With r2SCAN+rVV10, we obtain for initially bare InP(110), after adsorbing 2.0 HF per nm² (1.47 nm² cell) (remark: a rebuilt layer, which a real surface needn't reach; from a provisional projection) an initial-state average ICOHP of the back bonds to P left unbroken, for surface In that gains 1 added F neighbours of -4.76 eV and an average In-P back-bond ICOHP after surface modification (unbroken bonds, surface In with 1 added F) of -4.53 eV.
Calculations on gaseous Se(NMe2)⁻ (singlet, anion of: (dimethylamido)selenium) with ωB97X-D3(BJ) yield a r(Se-N) of 1.915 Å.
With rev-vdW-DF2//r2SCAN+rVV10, we obtain for the reaction O-H* + Ru(tmm)(CO)3 → O-Ru(CO)3(tmm·H)* (Ru(tmm)(CO)3 = tricarbonyl(trimethylenemethane)ruthenium) at a full inhibitor layer of bis(dimethylamino)dimethylsilane (bound by SiMe2(NMe2)2 + H* → SiC4H12N* + C2H7N; 1.8 per nm²) on amorphous Al2O3 with 7.2 OH per nm² (1.11 nm² cell) (remark: not checked against measurements; one patch of a glass that a learned potential made; the slab has a lower form) a reaction energy before product desorption, relative to the separated reactants of 0.89 eV.
With DFT-LDA, we obtain for antipolar Pbca ZrO2 co-doped with 6.25% Ga on the cation sublattice and 3.12% F on the anion sublattice (cell and ions relaxed to zero stress, single Zr30Ga2O62F2 SQS cell) (remark: not checked against measurements) a shortest cell edge in the pseudocubic setting of 4.971 Å, a middle pseudocubic lattice parameter of 5.029 Å and a longest cell edge in the pseudocubic setting of 5.197 Å.